Simulation summary

Zn1 Zr3(100) surface in #139 by r2SCAN meta-GGA → E_surf 1.65 J m⁻²